* Ca₄Nb₂O₉ [No. 14]: r²SCAN density 4.25 g/cm³, energy above competing phases -38 meV/atom, cohesive energy 6.36 eV/atom